r2SCAN+rVV10 run on hydroxylated (101) face of α-cristobalite SiO2 with 4.9 OH nm⁻² present as single silanols, band of the bend of CH bonded to two C and Ru (the 7th highest in wavenumber of 8 such; one mode per cell) at the reacting site after the step Ru(chd)(CO)3 → Ru(chd)(CO)2* + CO (chd = 1,3-cyclohexadiene), cell covering 1.6 square nanometres (remark: the product may have lower forms) finished: proportion of the band due to the named motion = 61 %